DFT results

| Formula | Space group | Case | Functional | Remark | Theoretical strength in hydrostatic tension at the first true-stress peak [GPa] | Mean linear engineering strain at peak stress [%] |
|---|---|---|---|---|---|---|
| ZnO | P63mc | B4 structure, equitriaxial tension | DFT (PBEsol) | not checked against measurements; the crystal gives way abruptly | 21.8 | 10 |